Calculated properties

Co3Al2C (space group P4332) was studied in PBE, where its formation energy equals -0.17 eV/atom.
ScAl3O6 (space group R3, rhombohedral) was studied in PBE (remark: doubtful: it includes the strain energy of another functional's geometry), where its formation energy equals -3.05 eV/atom.
Within PBE, ZrSi (space group Fm-3m, cubic) is found to have a formation energy of -0.70 eV/atom. As measured, ZrSi (phase not stated) has a formation enthalpy of -155 kJ/mol (298 K).
Bi2Sb2Se3STe2 (space group R3m, rhombohedral) was studied in r2SCAN+rVV10 (remark: doubtful: it includes the strain energy of another functional's geometry), where its formation energy equals -0.26 eV/atom.